formula; system; method; remark; percentage of sites whose stable charge state is +1 [%]
interstitial hydrogen in amorphous indium tin zinc oxide (In:Sn:Zn = 1:1:1); 18 sampled sites that can trap electrons, Fermi level at the conduction band minimum; DD-PBE0; "a learned potential made the glass; not checked against measurements"; 100
O vacancy with one H inside, in amorphous InSiO (cation ratio In:Si = 14:1); 9 sampled sites that can trap electrons, Fermi level at the conduction band minimum; DFT-r2SCAN; "a learned potential made the glass; not checked against measurements"; 100
an O vacancy holding one H in amorphous In-Sn oxide (In:Sn = 9:1); 8 sampled sites that can trap electrons, Fermi level at the conduction band minimum; HSE06 (relaxed in HSE06); "a learned potential made the glass; not checked against measurements"; 100